When Pt₃CoY₄ [Pmm2] is calculated with r2SCAN, the d ln M/d ln V is 1.02 and the bulk modulus under hydrostatic loading is 92.6 GPa.